Task: estimate the DFT (r2SCAN) result for the (13-1) surface of AgAu2ScGa2O6 [C2/m].
Answer: surface energy 0.80 J/m2

Task: estimate the DFT (r2SCAN) result for hafnium titanate(1 1 0) [I41/amd].
Answer: surface energy 0.94 J/m2

Task: estimate the DFT (r2SCAN) result for NaCaGd2AlTiO8(0 0 1) [P-421m].
Answer: surface energy 0.46 J/m2

Task: estimate the r2SCAN+rVV10 result for NiPdF8(1 1 1) [C2] (spin-unpolarized) (remark: may be polar).
Answer: surface energy 0.91 J/m2